Calculated properties

According to optB86b-vdW, a bilayer of α-In2Se3-type Al2Se3 (fourfold side down) on α-In2Se3-type Al2Se3 (fourfold side up) in AcBbA BaAcB stacking (stacking sequence read from the bottom up, capital letters denote anions) (remark: not checked against measurements; sensitive to the choice of valence shells) has a vdW gap d_vdW (atomic plane to atomic plane) of 3.317 angstrom.
At the DFT-PBEsol level, the band of the bend of OH bonded to Si (mixed with the Si-O stretch of OH bonded to Si; motion of the slab's own bonds; the higher in wavenumber of 2 such; 3 modes per cell) at the reacting site before the step O-SiMe3* + Si2Cl6 → O-Si(SiCl3)Cl2* + SiMe3Cl (earlier: SiMe3(NMe2) binds at O-H and loses NMe2 as HNMe2; SiCl3 = trichlorosilyl) on Q³ α-cristobalite SiO2(101) surface (4.9 SiOH nm⁻²) (in-plane cell area of 1.6 nm²) (remark: such values missed their lab check in r2SCAN+rVV10) shows a harmonic vibrational frequency (intensity-weighted average) of 989 1/cm.
At the rev-vdW-DF2 level, Rh(acac)2 adsorbed on Rh(100) (acac: acetylacetonate) shows a q_ads (Bader) of -0.61 e, a Δφ on adsorption at 1.82 nm² per adsorbate of -0.84 eV and a top harmonic vibrational frequency of the adsorbed species of 3017 1/cm.
According to DFT-HSE06, a substitutional platinum impurity at the carbon site (Pt_C) in silicon carbodiimide nitride (space group Aea2) (remark: spin-orbit coupling matters here, and is left out; less sure for a partly filled d or f shell; the carriers may be the host's own; a charge may not be stable; the host's gap may be too narrow) has a (-2/-3) CTL above the VBM of 4.72 eV, a (-2/-3) CTL below the CBM of 1.06 eV, a (-3/-4) CTL above the VBM of 5.41 eV and a (-3/-4) CTL below the CBM of 0.37 eV.
According to BEEF-vdW + harmonic transition-state theory on rescaled rev-vdW-DF2 geometries and vibrations, H in-diffusion at Al-terminated Al3Ti(110) (hydrogen coverage 1.4 nm⁻², from the most favorable site at most 2.15 Å beneath the surface to the most favorable one 2.15–5 Å beneath it, neglecting quantum tunneling) (remark: not checked against measurements) has a log₁₀(k/s⁻¹) at 200 °C of 10.9, a log₁₀(k/s⁻¹) at 300 °C of 11.3 and a log₁₀(k/s⁻¹) at 400 °C of 11.6.
At the optB88-vdW//rev-vdW-DF2 level, Br transfer to the surface (MoBr4* → MoBr3* + Br*) on the Si-terminated (112) slab of tetragonal MoSi2 with a preadsorbed Cl layer of 8.1 atoms nm⁻² (in-plane cell area 1.24 nm²) (remark: the same calculation in rev-vdW-DF2 missed its lab check on clean surfaces' barriers; the surface itself rearranges; the layer has a lower arrangement that the search missed; the saddle has no imaginary mode on a rigid slab; the layer rearranges into a higher form than its reference, and a lower one may exist; may include a further rebuilding of the surface) shows a transition-state energy relative to the adsorbed reactant of 1.48 eV.
According to HISS, the As_Ga substitutional defect near the Al2O3/In0.5Ga0.5As(110) interface (5.0 Å from interface 2 on the In0.5Ga0.5As side, lower In0.5Ga0.5As (110) abutting Al2O3, 4×As coordination) (remark: one site in one model; shallow levels aren't counted) has a thermodynamically stable charge state for EF at the In0.5Ga0.5As valence band maximum of 2 e and a q(EF = E_CBM), In0.5Ga0.5As of 0.00 e.
At the DFT-r2SCAN level, an O atom (bonded to 3 Ga; 2.48 Å from the defect) at an O vacancy holding one H (charge +1; as H on metal; the missing O was bonded to 1 In, 1 Ga and 1 Zn; nearest metals Ga at 1.8 Å, Zn at 2.3 Å, In at 2.6 Å, Ga at 3.2 Å and Zn at 3.3 Å) in amorphous 1:2:1 indium-gallium-zinc oxide (remark: such values missed their lab check; a learned potential made the glass) shows a ¹⁷O QCC (C_Q) of 5.63 MHz and an electric field gradient asymmetry parameter of 0.63.
At the DFT-r2SCAN level, a carbon–scandium defect pair (C_O–Sc_Hf) in hafnium oxide (space group Pca21) (minimum-energy configuration at every charge state) (remark: not checked against measurements) shows an algebraically smallest eigenvalue of Pij, the elastic dipole tensor, in the +3 charge state with EF at the valence-band edge (positive if the crystal expands) of 3.9 eV, an intermediate principal value of the elastic dipole tensor (positive = expansive) for charge state +3, Fermi level at the VBM of 12.5 eV and a largest principal value of the elastic dipole tensor in charge state +3 with the Fermi level at the VBM (positive for lattice expansion) of 17.4 eV.
According to LAK ΔSCF on r²SCAN geometries, an In atom (with a share of the trapped electrons; neighbours O at 2.11, 2.12, 2.24 and 2.24 Å; nearest metal Ga at 2.64 Å; 1.62 Å from the defect) at an O vacancy (charge 0; the missing O was bonded to 2 In and 1 Ga; nearest metals In at 1.6 Å, Ga at 1.8 Å, In at 2.7 Å, Ga at 3.0 Å and Ga at 3.3 Å) in amorphous In-Ga mixed oxide with a molar In-to-Ga ratio of 1:2 (remark: not checked against measurements; a learned potential made the glass) has an In 3d binding energy relative to the average for indium in the defect-free film of -0.41 eV.
According to r²SCAN molecular dynamics, the recoil ejection of SiF from the surface of β-Si3N4(0001) with 6.0 NH2 and 6.0 NH per nm², then modified (NH2 replaced by F: 0.7 per nm²) (kick along the outward normal to the group SiF as a whole, which has 3 Si-N bonds to the surface and whose Si lies 2.32 Å below the highest atom, 1.50 nm² cell at 0 K) (remark: not checked against measurements; a weaker kick already tears the group apart; the threshold for a recoil of one of its atoms alone could be quite different) has a critical recoil energy of 21.2 eV and a recoil-threshold to frozen-atom-removal energy ratio of 1.61.
At the DFT-r2SCAN level, a substitutional indium impurity at the tungsten site (In_W) in tungsten carbide (space group P-6m2) (Δμi ≤ 0 and vacancy E_f ≥ 0 as the only bounds on the rich limits, no limits from other compounds) (remark: not checked against measurements) shows a dissolution energy of In from bulk In (W-rich) of 5.90 eV and a dissolution energy of In from bulk In (C-rich) of 5.44 eV.
At the RPBE//r²SCAN+rVV10 level, the ligand transfer O* + SF4 → O-SF3* + F*, which hands F to a top Sc atom (originally bonded to 5 O) on pristine bixbyite Sc2O3(111) surface (surface area of 1.67 nm² per cell) (remark: not checked against measurements) shows an E_ads of the reactant prior to reaction (more negative = stronger binding) of 0.02 eV.
At the DFT-HSE06 level, a substitutional scandium impurity at the indium site (Sc_In) in ordered In0.25Al0.75As (space group P-43m) (ordered phase of the alloy) shows a nearest-neighbour Sc–As distance, charge state 0 of 2.60 angstrom and a scandium displacement from the lattice site in the 0 charge state of 0.01 angstrom.
At the r²SCAN with semicore states level, an O atom (bonded to 2 In and 1 Ga at 1.85 to 2.21 Å) in amorphous 3:1:1 indium-gallium-zinc oxide (sample 7, generated by quenching, no defect introduced) (remark: such values missed their lab check; a learned potential made the glass) shows a ¹⁷O QCC (C_Q) of 4.23 MHz.
According to DFT-HSE06, a Si atom (bonded to 4 C at 1.91 to 2.01 Å; 2.8 Å from the defect's centre; 1.1 Å into the 4H-SiC from the interface at the C face (000-1) of 4H-SiC) at an O vacancy (charge 0; 0.7 Å into the amorphous SiO2 from the interface at the C face (000-1) of 4H-SiC) in a stack of SiO2 on the polar faces of 4H-SiC (remark: one small model of the interface) has a ground-state intrinsic atomic orbital charge q_IAO of Si of 1.02 e.
At the transition-state theory on r²SCAN+rVV10 level, the reaction Cl(g) + H* → HCl(g) (abstraction by a radical) at a surface Si atom on H/Si(111) (in-plane supercell area of 1.15 nm²) (remark: this method missed its lab check on barriers; a lower path may exist; a state is metallic, and so sensitive to the k-mesh; other bonds change too; the surface has already gained unpaired spins) shows a common logarithm of the rate coefficient in s⁻¹ for reaction from the adsorbed state at T = 400 °C of 8.4, a common logarithm of the rate coefficient in s⁻¹ for reaction from the adsorbed state at T = 600 °C of 9.6, a common logarithm of the rate coefficient in s⁻¹ for reaction from the adsorbed state at T = 800 °C of 10.4 and a common logarithm of the rate coefficient in s⁻¹ for reaction from the adsorbed state at T = 1000 °C of 10.9.
At the DFT-HSE06 level, a carbon–vacancy defect pair (C_Al–Va_O) in alpha-alumina (total magnetic moment 2 μB for q = -1 and 1 μB for q = -2) (remark: the same atoms are lower as another defect; it has rearranged away from the named sites; such values missed their lab check) shows a relaxation energy in charge state -1, from the equilibrium geometry of charge state -2 of 1.76 eV, a dimensionless Huang–Rhys coupling constant S for the defect relaxing in charge state -1 from its charge -2 geometry of 23, an effective vibrational energy ħΩ of the charge -1 state along the -1/-2 configuration coordinate of 72 meV, a relaxation energy in charge state -2, from the equilibrium geometry of charge state -1 of 1.80 eV, a dimensionless Huang–Rhys coupling constant S for the defect relaxing in charge state -2 from its charge -1 geometry of 24 and an effective vibrational energy ħΩ of the charge -2 state along the -1/-2 configuration coordinate of 70 meV.
According to r²SCAN on HSE06 geometries, a nitrogen–zinc defect pair (N_O–Zn_In) in bixbyite indium oxide (charge +2, spin 1, on the In site with 6 O at a mean 2.19 Å, about C1 symmetry, nucleus: In with 5 O at 2.10 to 2.17 Å, 3.35 Å from the atom with the most spin) (remark: the isotropic part lacks core polarization) has an isotropic part of the ¹¹⁵In hyperfine interaction of 19.7 MHz and a ¹¹⁵In anisotropic HF coupling A_aniso (A∥ = A_iso + 2A_aniso) of 3.06 MHz.
At the harmonic transition-state theory on optB88-vdW//rev-vdW-DF2 level, the reaction AlH(CH3)2* → AlH(CH3)* + CH3* on the Al/Co termination of CoAl(110) precovered by CO at 6.6 per nm² (in-plane cell area 0.91 nm²) (remark: the same calculation in rev-vdW-DF2 missed its lab check on clean surfaces' barriers; the layer rearranges into a higher form than its reference, and a lower one may exist) shows a log10 of the rate constant of the forward reaction in s⁻¹ at 200 °C of 3.4, a log10 of the rate constant of the forward reaction in s⁻¹ at 300 °C of 4.9, a log10 of the rate constant of the forward reaction in s⁻¹ at 400 °C of 5.9, a log10 of the site-normalized backward rate constant in s⁻¹ at unit coverages, 300 °C of 3.3 and a log10(reaction probability per collision from the gas) at 300 °C, site blocking by the layer ignored of 0.0.
At the HISS level, an arsenic–scandium defect pair (As_Si–Sc_Si) in 4H-silicon carbide (on a hexagonal Si lattice site and a quasi-cubic Si lattice site, respectively, total spin moment 1 μB in the +1 charge state and 0 μB in the 0 charge state) (remark: such barriers missed their lab check, and real ones can be far lower) shows a classical hole capture barrier at charge 0 from the configuration coordinate diagram of 0.00 eV and a non-radiative hole-capture barrier by Marcus theory, starting from charge state 0 of 0.00 eV.
At the transition-state theory on rev-vdW-DF2 on r²SCAN+rVV10 geometries level, one Cl atom on suspended graphene containing a double vacancy with its 4 rim C atoms replaced by N (remark: not checked against measurements; a lower site may be missing; the atom probably desorbs more easily than it passes; rough, by a factor of ten or more; no tunnelling) shows a common logarithm of the rate per second of passage over the barrier through the sheet, from where it lands, at 25 °C of -34.2 and a common logarithm of the rate per second of passage over the barrier through the sheet, from where it lands, at 400 °C of -8.8.
According to ωB97M-V/SMD//B3LYP-D4, the aqueous cleavage of the Si-O bond of Si(OH)2-O in the ring Si(OH)2O(SiH2O) (a cluster model of strained SiO2) by F⁻ with NH4⁺ (1 M pre-complexed etchant, +3 explicit H2O, associative route) (remark: this method missed its lab check) has a gas-phase ΔEel part of the activation Gibbs energy at 25 °C of -86.6 kJ/mol, an implicit solvation term in ΔG‡ (25 °C) of 37.5 kJ/mol, a zero-point vibrational energy (ZPVE) contribution to the Gibbs energy of activation at 25 °C of 12.1 kJ/mol, a thermal correction to ΔH‡ at 25 °C (ZPE not included) of -2.3 kJ/mol and an entropy term (-TΔS) of the free energy barrier at 25 °C of 58.4 kJ/mol.
According to DFT-PBEsol, Y on Co's site in fluorite-type CoSi2 (space group Fm-3m) (remark: it may have changed its form; not checked against measurements) has a change in defect formation energy at +2% biaxial strain in the (001) plane, most favorable orientation of -708 meV.